crystal & symmetry & case & theory & logarithm of the oxygen ion conductivity (or its upper limit) at 1200 K with 2% vacancies on the oxygen sublattice [log₁₀ of S/cm] & O diffusion activation energy E$_a$ (2% of O sites vacant, MD with a DFT-corrected MLIP) [eV] \\
\hline
Sm2PaPO4 & R-3m & element: O, temperature: 1200, vacancies: 2 & PET-OMat corrected by r2SCAN, by classical dynamics & -0.72 & 0.39 \\